Simulation summary

crystal & symmetry & system & method & remark & result \\
\hline
InGaPSb(11-20) slab & No. 160 & thickness t = 4.2 Å & PBEsol & - & mean distance to the nearest neighbour 2.445 Å; distance between the film's outermost nuclei 3.203 Å; shortest distance between two atoms 2.294 Å \\
Na₂CuInP₂ & - & (001) film, approximately 7 Å thick, with Li on the outermost Na sites & r²SCAN+D3(BJ) & - & ionization potential 3.5 eV \\
GaAlSb₂ & No. 160 & point defect Zn_Al, substituted fraction x = 1/7 & PBEsol & - & substitution energy 0.5 eV \\
Si3Sn2Ge & Cm & - & PET-OMat-S (machine-learned potential) & - & energy of formation 0.1 eV per atom \\
CoNi3GeSi3 & Pm & - & PET-OMat-S (machine-learned potential) & - & energy of formation -0.4 eV per atom \\
PbSiN2 & P3m1 & sheet, 1 layer & HSE06@PBE & - & calculated band gap 2.0 eV \\
In₃Al₃P₃SbAs₂ & No. 6 & - & HSEsol & doubtful: it includes the strain energy of another functional's geometry & energy of mixing from InAlPAs and InAlPSb in the Pmm2 structure 6.419 meV/atom \\
YSc₄N₅ & No. 12 & - & PBE & doubtful: it includes the strain energy of another functional's geometry & energy of formation -1.8 eV per atom \\
Si₃Ge₂C₃(110) slab & No. 42 & thickness t = 4.7 Å & PBEsol & - & mean distance to the nearest neighbour 1.890 Å; distance between the film's outermost nuclei 4.504 Å; shortest distance between two atoms 1.769 Å \\
Mo & Im-3m & neutral H interstitial, 32-atom cell, from the pure elements & r²SCAN+SOC & doubtful: it includes the strain energy of another functional's geometry & defect formation energy 0.6 eV \\
YAl₄N₅(100) slab & No. 12 & thickness t = 17.4 Å & LDA & - & ionization potential 5.3 eV \\
NbW₂Mo₂(010) slab & No. 42 & thickness t = 6.7 Å & PBEsol & - & density of states within about 0.2 eV of the Fermi level 0.994 states/eV per atom \\